Formula  Functional  Remark  Result
Sb diffusion in bulk fcc Ir  r²SCAN  this method missed its lab check  Q (formation + migration) 3.76 eV
diffusion of Hf along the fcc Rh Σ5 (210)[001] symmetric tilt GB  r²SCAN  this method missed its lab check  activation energy for diffusion along [1-20] (including any defect formation energy) 2.49 eV